DFT results

[PET-MAD-S 1.6 (machine-learned potential)] Si₄C₃Ge [Pm, No. 6], under biaxial strain of +1% in the (001) plane: ΔE vs. the undeformed cell = 2.998 meV atom⁻¹, mean in-plane stress σ∥ (positive = tensile) = 3.727 GPa
[PET-MAD-S 1.6 (machine-learned potential)] Sr₃MgPtO₆ [R3̄c, No. 167], +0.8% uniaxial strain parallel to [11̄00]: ΔE vs. the undeformed cell = 0.424 meV atom⁻¹, uniaxial stress (+ tensile, − compressive) = 1.272 GPa
[PET-MAD-S 1.6 (machine-learned potential)] Ag₂Se [P2₁2₁2₁, No. 19], under biaxial strain of +1.5% in the (001) plane: ΔE vs. the undeformed cell = 1.886 meV atom⁻¹, mean in-plane stress σ∥ (positive = tensile) = 1.053 GPa
[PBE] Y₂ScAlO₆ [P6̄m2, No. 187], under biaxial strain of +1% in the (0001) plane, other dimensions fixed: ΔE vs. the undeformed cell = 2.661 meV atom⁻¹, mean in-plane stress σ∥ (positive = tensile) = 3.443 GPa
[LDA] Cs2LiGaH4F2 [C2/m], -1% uniaxial strain along [001]: ΔE vs. the undeformed cell = 0.349 meV atom⁻¹, uniaxial stress (+ tensile, − compressive) = -0.774 GPa
[PET-MAD-S 1.6 (machine-learned potential)] TiSn3S8 [R-3m], +2% uniaxial strain along [11-20]: ΔE vs. the undeformed cell = 1.908 meV atom⁻¹, uniaxial stress (+ tensile, − compressive) = 1.310 GPa
[r2SCAN] ordered CdSe₀.₂₅Te₀.₇₅ [P3m1, No. 156], under biaxial strain of +2% in the (0001) plane, other dimensions fixed (remark: doubtful): ΔE vs. the undeformed cell = 6.834 meV atom⁻¹
[PBE] CaGaGeH [P3m1, No. 156], under biaxial strain of +1% in the (0001) plane: ΔE vs. the undeformed cell = 1.650 meV atom⁻¹, mean in-plane stress σ∥ (positive = tensile) = 1.522 GPa
[PBE] Pb₂SnTiO₆ [Pmm2, No. 25], shear strain of +2.25% between the [100] and [001] directions: ΔE vs. the undeformed cell = 0.533 meV atom⁻¹, σ_shear = 0.531 GPa
[GFN1-xTB (tight binding)] bct Sn [I4/mmm], +2.4% biaxial strain in the (110) plane, other dimensions held (remark: doubtful: it relaxed to a cell whose proportions differ from the given one's by over 8%): ΔE vs. the undeformed cell = 27.65 meV atom⁻¹, mean in-plane stress σ∥ (positive = tensile) = 8.772 GPa
[rev-vdW-DF2] CdGeSb₂Te₅ [P3m1, No. 156], under biaxial strain of -1.5% in the (0001) plane: ΔE vs. the undeformed cell = 2.983 meV atom⁻¹, mean in-plane stress σ∥ (positive = tensile) = -0.974 GPa
[PBE] IrMoO₅ [Amm2, No. 38], under biaxial strain of +3% in the (001) plane (remark: doubtful): ΔE vs. the undeformed cell = 35.47 meV atom⁻¹
[PET-OMat-S+D3(BJ) (machine-learned potential)] Hg₂ZnTe₃ [C2, No. 5], +1% uniaxial strain parallel to [100]: ΔE vs. the undeformed cell = 0.393 meV atom⁻¹, uniaxial stress (+ tensile, − compressive) = 0.442 GPa
[PET-OMat-S (machine-learned potential)] InGaAl2O6 [Cm], -3% biaxial strain in the (010) plane: ΔE vs. the undeformed cell = 21.03 meV atom⁻¹, mean in-plane stress σ∥ (positive = tensile) = -10.23 GPa
[Stillinger-Weber (force field)] ordered WSe₁.₅Te₀.₅, 2D form, uniaxial ΔL/L0 = +3% along the in-plane direction orthogonal to a shortest lattice vector: ΔE vs. the undeformed cell = 10.04 meV atom⁻¹, uniaxial stress as force per unit width (positive for tension) = 3.268 N/m
[EAM (force field)] hcp Ru, under biaxial strain of -3.6% in the (112̄0) plane: ΔE vs. the undeformed cell = 84.21 meV atom⁻¹, mean in-plane stress σ∥ (positive = tensile) = -23.84 GPa
[SCAN] ordered Si₀.₂₅Ge₀.₇₅ [P6̄m2, No. 187], +2% uniaxial strain parallel to [11̄00]: ΔE vs. the undeformed cell = 3.956 meV atom⁻¹, uniaxial stress (+ tensile, − compressive) = 2.910 GPa
[GFN1-xTB (tight binding)] TiW₆ [Fmmm, No. 69], under biaxial strain of +2.4% in the (001) plane: ΔE vs. the undeformed cell = 27.31 meV atom⁻¹, mean in-plane stress σ∥ (positive = tensile) = 9.960 GPa
[PET-MAD-S 1.6 (machine-learned potential)] scheelite-type CaMoO₄, under biaxial strain of -0.5% in the (001) plane: ΔE vs. the undeformed cell = 0.362 meV atom⁻¹, mean in-plane stress σ∥ (positive = tensile) = -0.897 GPa
[PET-OMAD-S (machine-learned potential)] Cu₁₂As₄S₁₃ tennantite, under biaxial strain of +2% in the (001) plane, other dimensions fixed: ΔE vs. the undeformed cell = 6.750 meV atom⁻¹, mean in-plane stress σ∥ (positive = tensile) = 2.829 GPa
[SevenNet-l3i5 (machine-learned potential)] Ta₂NbSi₆ [C222, No. 21], under biaxial strain of +1% in the (001) plane: ΔE vs. the undeformed cell = 2.635 meV atom⁻¹, mean in-plane stress σ∥ (positive = tensile) = 2.806 GPa
[PBE+D3(BJ)] MoSTe [R3m, No. 160], under biaxial strain of +1.5% in the (0001) plane: ΔE vs. the undeformed cell = 5.406 meV atom⁻¹, mean in-plane stress σ∥ (positive = tensile) = 2.956 GPa
[PET-OMAD-S (machine-learned potential)] GeSi₅ [Cm, No. 8], under biaxial strain of -1.2% in the (001) plane: ΔE vs. the undeformed cell = 3.426 meV atom⁻¹, mean in-plane stress σ∥ (positive = tensile) = -2.157 GPa
[MACE-MPA-0 (machine-learned potential)] YLuSi₂O₇ [C2, No. 5], +1.5% uniaxial strain parallel to [010]: ΔE vs. the undeformed cell = 1.087 meV atom⁻¹, uniaxial stress (+ tensile, − compressive) = 1.792 GPa